At the HSE06-D3(BJ)//r2SCAN+rVV10 level, the etch step (*Ge)2(*SiH)SiH + H2O2(g) → (*Ge)2SiH(OH) + *SiH(OH) (H2O2 breaking the Si-Si dimer bond; Ge in place of two of the site's Si neighbours) on Si(100)-(2×1):H with one H on each dimer atom (A = 1.18 nm² per surface cell) (remark: not checked against measurements; other bonds change too) shows a reaction energy (from the separated reactants to the product) of -4.92 eV.
According to r2SCAN+rVV10//rev-vdW-DF2, the bond scission of adsorbed SiFN(CH3)2 that gives N(CH3)2* and SiF* on Si-terminated C54-type TiSi2(111) (remark: not checked against measurements) has a reaction energy (each species adsorbed separately) of 0.19 eV.
According to rev-vdW-DF2, RuO2(ads) → RuO(ads) + O(ads) on Ru(0001) at an O precoverage of 3.9 nm⁻² (lateral cell area: 1.02 nm²) (remark: this method puts whole depositions too far uphill; the layer rearranges into a higher form than its reference, and a lower one may exist) has a reaction energy (each species adsorbed separately) of 0.19 eV.
According to r2SCAN+rVV10//rev-vdW-DF2, decomposition of adsorbed CHC(CF3)O to adsorbed CF3CO and adsorbed CH on the Ir(211) surface (remark: not checked against measurements) has a reaction energy (each species adsorbed separately) of -0.63 eV.
According to optB88-vdW//rev-vdW-DF2, the splitting of adsorbed Ta(NH3)Br5 into adsorbed Ta(NH2)Br5 and one hydrogen adatom on the nitrogen-terminated (10-11) plane of epsilon-phase TaN (remark: this method puts whole depositions too far uphill) has a reaction energy (each species adsorbed separately) of -1.31 eV.
At the RPBE//rev-vdW-DF2 level, the reaction MoF5* → MoF4* + F* on Si-terminated Mo5Si3(110) (remark: this method puts whole depositions too far uphill) shows a reaction energy (each species adsorbed separately) of -0.35 eV.
At the optB88-vdW//r2SCAN+rVV10 level, the reaction [C5H4N]* + Mo(NtBu)2(NMe2)2 → NMe2* + [C5H4N]Mo(NtBu)2(NMe2)* (Mo(NtBu)2(NMe2)2 = bis(tert-butylimido)bis(dimethylamido)molybdenum) at a full inhibitor layer of pyridine (bound by pyridine → C5H4N* + ½ H2; 4.6 per nm²), less one molecule per cell, on bare Mo(110) (1.54 nm² cell) (remark: not checked against measurements) shows a reaction energy (from the separated reactants to the adsorbed products) of 1.11 eV.
According to optB88-vdW//r2SCAN+rVV10, the reaction Hf(NO3)4 → HfN4O12* (with its ring open) at a full inhibitor layer of butanethiol (bound by BuSH → C4H9* + S* + ½ H2; 2.7 per nm²) on bare W(110) (1.48 nm² cell) (remark: not checked against measurements; a product has no bond to the surface, and might desorb; other bonds change too) has a reaction energy (from the separated reactants to the adsorbed products) of -5.88 eV.
At the PBE0-D3(BJ) on r2SCAN+rVV10 geometries level, the reaction Hf-O + HCl → Hf-Cl + H-O of one molecule with one Hf-O bond in amorphous HfSiO4 (lowest found in a search over such bonds) (remark: the same calculation in r2SCAN+rVV10 missed its lab check on reaction energies; a learned potential made the glass; the search is unsure in glasses with a metal; the attacked bond doesn't fully break) shows a reaction energy (from the free gas and the empty glass, negative if favourable) of -1.44 eV.
At the r2SCAN+rVV10//rev-vdW-DF2 level, the reaction CHNH* → HCN* + H* on Al/Rh-terminated RhAl(110) (remark: not checked against measurements) shows a reaction energy (each species adsorbed separately) of 0.04 eV.
According to rev-vdW-DF2//r2SCAN+rVV10, the etch step *CuF + *F → CuF2(g) (the Cu is an adatom, and takes F from the terrace) on Cu(111) with 1.1 F per nm² on its terrace (0.88 nm² cell) (remark: not checked against measurements) has a reaction energy (to the adsorbed products, before desorption) of -0.37 eV.
According to rev-vdW-DF2//r2SCAN+rVV10, the reaction O-[C2H5]* + MoCl5 → O-MoCl4* + [C2H5]Cl at a full inhibitor layer of iodoethane (bound by EtI + H* → C2H5* + HI; 4.5 per nm²) on amorphous Al2O3 with 7.2 OH per nm² (1.11 nm² cell) (remark: not checked against measurements; one patch of a glass that a learned potential made; the slab has a lower form) has a reaction energy (from the separated reactants to the adsorbed products) of -0.62 eV and a reaction energy (from the separated reactants to the separated products) of -1.50 eV.
According to optB88-vdW//r2SCAN+rVV10, the reaction O-H* + HfCp(NMe2)3 → O-Hf(C5H5)(NMe2)2* + HNMe2 (HfCp(NMe2)3 = (cyclopentadienyl)tris(dimethylamido)hafnium) at a full inhibitor layer of 1,2,4-triazole (bound by triazole + OH* → C2H2N3* + H2O; 3.4 per nm²) on amorphous SiO2 surface bearing 4.1 OH groups per nm² (slab cell with a surface area of 1.45 nm²) (remark: not checked against measurements; one patch of a glass that a learned potential made; the slab has a lower form) has a reaction energy (from the separated reactants to the separated products) of -0.19 eV.
According to r2SCAN+rVV10, the reaction Cl* + H* → HCl(g) (recombinative desorption; both atoms leave one Ge atom) with both atoms from the first of two neighbouring top atoms that aren't dimerised (GeH-Cl and GeH-H) on otherwise H-passivated Ge(001) 2×1 strained −1.5% in plane (lateral cell area of 2.48 nm²) (remark: not checked against measurements) has a reaction energy (to the separated products) of 1.46 eV, a reaction energy (to the adsorbed products, before desorption) of 1.25 eV and a desorption energy of the gaseous product of 0.21 eV.
At the rev-vdW-DF2//r2SCAN+rVV10 level, the reaction NH2* + EtOH → OEt* + NH3 (EtOH = ethanol) on amorphous Si3N4 with 4.3 NH2 and 4.3 NH per nm² (1.16 nm² cell) (remark: not checked against measurements; its edge-sharing tetrahedra may be unusually reactive; one patch of a glass that a learned potential made; the slab has a lower form) shows a reaction energy (from the separated reactants to the adsorbed products) of -1.15 eV, a reaction energy (from the separated reactants to the separated products) of -0.68 eV and a desorption energy of the gaseous product of 0.47 eV.
At the r2SCAN+rVV10//rev-vdW-DF2 level, the reaction AlH(EtCp)* → AlH* + (EtCp)* on Al-terminated RuAl(100) (remark: this method puts whole depositions too far uphill) shows a reaction energy (each species adsorbed separately) of 0.29 eV.
At the r2SCAN+rVV10//rev-vdW-DF2 level, the reaction SiCl2N(CH3)2* → SiClN(CH3)2* + Cl* on Si-terminated NiSi2(111) (remark: not checked against measurements) shows a reaction energy (each species adsorbed separately) of -0.39 eV.
At the optB88-vdW//rev-vdW-DF2 level, the reaction Al(dmap)* → Al* + dmap* on Al/Ni-terminated NiAl(110) (dmap: 1-dimethylamino-2-propoxide) (remark: this method puts whole depositions too far uphill) shows a reaction energy (each species adsorbed separately) of 1.16 eV.
According to optB88-vdW//rev-vdW-DF2, surface decomposition of Si3H8* to SiH3SiH2SiH2* + H* on the Si termination of CoSi2(111) (remark: not checked against measurements; an adsorbed state has a lower form, perhaps behind a barrier; a pose with a barely broken bond is lower) has a reaction energy (each species adsorbed separately) of -0.84 eV.
According to HSE06-D3(BJ)//r2SCAN+rVV10, the reaction Al (adatom) + Si (top layer) → Al (top layer) + Si (adatom) (an adatom's exchange into the top layer) on clean Si(001)-2×1, strained by −1.5% in its plane (2.29 nm² cell) (remark: not checked against measurements) has a reaction energy of 0.58 eV and a reaction energy (to the product, at the best site found) of 0.05 eV.
At the rev-vdW-DF2 level, the reaction Ni(Me-amd)* + H* → Ni* + HMe-amd* on Ni(111) (HMe-amd: N,N'-dimethylacetamidine, Me-amd: N,N'-dimethylacetamidinate) (remark: this method puts whole depositions too far uphill) shows a reaction energy (each species adsorbed separately) of 0.47 eV.
According to r2SCAN+rVV10//rev-vdW-DF2, the reaction Mo((CH3)3CN)2(N(CH3)2)2(NH3)* → Mo((CH3)3CN)2(N(CH3)2)(NH3)* + N(CH3)2* on Mo/N-terminated β-Mo2N(001) (remark: this method puts whole depositions too far uphill; the program warned about an electronic state) has a reaction energy (each species adsorbed separately) of -0.28 eV.
At the optB88-vdW//rev-vdW-DF2 level, dissociation of adsorbed cyclo[CH2CH2CH2CH2CH2CH2CH2CH] into cyclo[CH2CH2CH2CH2CH2CH2CHCH]* and H* on Al/Ir-terminated IrAl(110) (remark: not checked against measurements) shows a reaction energy (each species adsorbed separately) of -0.67 eV.
According to rev-vdW-DF2//r2SCAN+rVV10, the reaction SiH2* → Si* + H2(g) (elimination from an adsorbed fragment; the group's H leaves with one of its own H atoms) bridging the two atoms of one dimer (Ge and Ge) on (001)-(2×1) surface of Si with a Ge surface layer one atom thick, clean away from the reaction site (lateral cell area of 2.36 nm²) (remark: not checked against measurements) has a reaction energy (to the separated products) of 1.24 eV, a reaction energy (to the adsorbed products, before desorption) of 1.17 eV and a desorption energy of the gaseous product of 0.07 eV.
According to rev-vdW-DF2, Al(N(CH3)2)(C2H5)* → Al(N(CH3)2)* + C2H5* on the Al-terminated Al3Ti(110) surface (remark: this method puts whole depositions too far uphill) has a reaction energy (each species adsorbed separately) of 0.90 eV.
At the RPBE//r2SCAN+rVV10 level, the reaction Hacac → acac* + H* (by O-H scission; Hacac = acetylacetone (enol)) on amorphous RuO2 film on Ru(0001) bearing 3.8 OH/nm² (model of the native oxide on Ru) (slab cell with a surface area of 1.57 nm²) (remark: not checked against measurements; its electronic state is in doubt; one patch of a glass that a learned potential made) shows a reaction energy (from the separated reactants to the adsorbed products) of 0.99 eV.
At the r2SCAN+rVV10 level, the reaction O-H* + WF6 → O-WF5* + HF (first ligand exchange) on hydroxylated monoclinic ZrO2(-111), with 4.5 bridging OH per nm² (lateral cell size 1.33 nm²) (remark: not checked against measurements; other bonds change too) shows a reaction energy (from the separated reactants to the separated products) of -2.48 eV, a reaction energy (from the separated reactants to the adsorbed products, before desorption) of -3.09 eV and a desorption energy of the gaseous product of 0.61 eV.
According to rev-vdW-DF2, the dissociation of adsorbed CHOH into adsorbed COH and H on the Al/Co-terminated CoAl(110) surface (remark: not checked against measurements) has a reaction energy (each species adsorbed separately) of -0.98 eV.
At the r2SCAN+rVV10 level, the reaction AlHMe2 → AlMe2* + H* (AlHMe2 = hydridodimethylaluminium) on pristine TiN(100) (slab cell with a surface area of 1.16 nm²) (remark: not checked against measurements; a structure isn't fully relaxed) shows a reaction energy (from the separated reactants to the adsorbed products) of -1.10 eV.
According to RPBE//rev-vdW-DF2, conversion of the ring species cyclo[CCCH2CHCHCHCH2CH]* to cyclo[CCCH2CHCHCCH2CH]* with release of H* onto Rh(211) (remark: not checked against measurements) has a reaction energy (each species adsorbed separately) of 0.77 eV.
According to r2SCAN on r2SCAN+rVV10 geometries, the reaction Hf-N + HF → Hf-F + H-N of one molecule with one Hf-N bond in amorphous Hf2Si2O5N2 (at one 2.21 Å bond picked for a low transition state, with the attacked Hf bonded to 3 O and 4 N, and the leaving N to 2 Si and 2 Hf at angles of 94°, 94° and 142° to the bond) (remark: the same calculation in r2SCAN+rVV10 missed its lab check on reaction energies; a learned potential made the glass; other bonds change too; the search is unsure in glasses with a metal; the molecule splits at another bond first; the attacked bond doesn't fully break) has a reaction energy (from the free gas and the empty glass, negative if favourable) of -1.24 eV.
According to rev-vdW-DF2, PH2* → PH* + H* on the Si-terminated tetragonal MoSi2(112) surface (remark: not checked against measurements) has a reaction energy (each species adsorbed separately) of -0.47 eV.